DFT results

formula, symmetry, case, functional, remark, result
cubic Ni3Al (trinickel aluminide), #221, "N bound to the Ni vacancy, N adjacent to 5 Ni", PBEsol on rescaled r2SCAN geometries, "not checked against measurements; run without spin, though r2SCAN would give the crystal moments", "binding energy of interstitial N to the vacancy (positive if they attract, without zero-point energy) 0.39 eV; binding energy of interstitial N to the vacancy (positive if they attract, with zero-point energy from r2SCAN) 0.40 eV"
transition state of the gas-phase oxidative addition Rh(acac)(CO) + H2S → RhH(acac)(SH)(CO), -, singlet path; acac: acetylacetonate, ωB97X-D3(BJ), -, S-H distance (breaking bond) 1.84 Å; S-H Mayer bond order (breaking bond) 0.32; Rh-S distance (forming bond) 2.30 Å; Rh-S Mayer bond order (forming bond) 0.90; Rh-H distance (forming bond) 1.55 Å; Rh-H Mayer bond order (forming bond) 0.71
CH2CHCHCH(ads) → CHCHCHCH(ads) + H(ads) on Al-terminated Ni2Al3(10-11), -, -, r2SCAN+rVV10//rev-vdW-DF2, the same calculation in rev-vdW-DF2 missed its lab check, activation barrier from the adsorbed reactant 1.52 eV
sinoite (disilicon dinitride oxide), -, "B–P defect pair (B_{Si}–P_{Si}), charge -1, spin 1/2, about C1 symmetry, nucleus: O with 1 Si at 1.63 Å and 1 P at 1.65 Å, 1.65 Å from the atom with the most spin", HSE, this charge is never the stable one, principal ¹⁷O hyperfine value (smallest in size) -112 MHz; principal ¹⁷O hyperfine value (middle in size) -113 MHz; principal ¹⁷O hyperfine value (largest in size) -157 MHz; core-polarization part of the isotropic ¹⁷O hyperfine coupling 9.88 MHz
a-InGaZnO (In:Ga:Zn = 10:1:1), -, "O atom (neighbours In at 2.12 Å (which has 5 O), In at 2.12 Å (4 O), In at 2.16 Å (5 O); 2.52 Å from the defect) at an O vacancy holding one H (charge +1; as H on metal; the missing O was bonded to 4 In; nearest metals In at 2.1 Å, In at 2.1 Å, In at 2.5 Å, In at 2.9 Å and Zn at 3.7 Å)", r²SCAN, such values missed their lab check; a learned potential made the glass, quadrupole coupling C_Q of ¹⁷O 5.19 MHz; field-gradient asymmetry η 0.46
an O vacancy with added S near the interface of amorphous SiO2 on amorphous InGaZnO4, -, 1.3 Å into the amorphous InGaZnO4 from interface 1, r²SCAN, one site in one model; a metastable level in HSE06; the glass itself may hold the carrier; the passivant doesn't stay bonded at the defect; includes a wider rearrangement of the stack; an unsure charge correction; the same calculation in HSE06 missed its lab check, transition level above valence band of amorphous InGaZnO4 (+5/+4) 0.89 eV
tausonite (strontium titanate), -, "substitutional Re impurity at the Ti site (Re_{Ti}), Δμi = 0 for all elements, relative to the elemental phases", r2SCAN with HSE06 band edges, not checked against measurements, formation energy with Fermi level in mid gap 3.33 eV; most stable charge with Fermi level in mid gap 3 e
monoclinic hafnium oxide, #14, "La–Cu defect pair (La_{Hf}–Cu_{i}), charge +1, spin 1/2, about C1 symmetry, nucleus: O with 1 Cu at 1.91 Å, 2 Hf at 2.14 to 2.15 Å and 1 La at 2.42 Å, 1.91 Å from the atom with the most spin", DD-PBE0 on HSE06 geometries, "the sign means little, as η is near 1", quadrupole coupling eQVzz/h of ¹⁷O 4.31 MHz